r²SCAN+D3(BJ) gives a two-dimensional structure of 1T-TiSSe (3 layers) a mean distance to the nearest neighbour of 2.458 Å, a height between the outermost atoms of 14.76 Å and a mean spacing of the layers of 5.915 Å.
PBEsol predicts that the (100) surface of InGa2Al2P5 (I-4m2) (7.8 Å film) has a mean distance to the nearest neighbour of 2.357 Å, a distance between the film's outermost nuclei of 6.520 Å and a shortest distance between two atoms of 2.318 Å.
r2SCAN gives the (110) surface of Ta3Ru2Al (P4/mmm) (8.4 Å film) a mean distance to the nearest neighbour of 2.642 Å, a distance between the film's outermost nuclei of 6.848 Å and a shortest distance between two atoms of 2.527 Å.
r2SCAN gives the (100) surface of SrV3O8 (C2/m) (4.3 Å film) a mean distance to the nearest neighbour of 1.793 Å, a distance between the film's outermost nuclei of 2.046 Å and a shortest distance between two atoms of 1.609 Å.
r2SCAN predicts that tetragonal PdIrGe (100) (P4/nmm, tetragonal) (5.8 Å film) has a mean distance to the nearest neighbour of 2.453 Å, a distance between the film's outermost nuclei of 4.090 Å and a shortest distance between two atoms of 2.441 Å.
r2SCAN gives the (11-20) surface of 1T-PdSe2 (P-3m1) (5.6 Å film) a mean distance to the nearest neighbour of 2.459 Å, a distance between the film's outermost nuclei of 3.408 Å and a shortest distance between two atoms of 2.421 Å.
r2SCAN gives orthorhombic Hg4CdSTe4 (100) (Imm2, orthorhombic) (9.0 Å film) a mean distance to the nearest neighbour of 2.685 Å, a distance between the film's outermost nuclei of 7.580 Å and a shortest distance between two atoms of 2.496 Å.
HSE06 gives rhombohedral HgCaBr2 (11-20) (R-3m, rhombohedral) (8.3 Å film) a mean distance to the nearest neighbour of 2.982 Å, a distance between the film's outermost nuclei of 6.733 Å and a shortest distance between two atoms of 2.739 Å.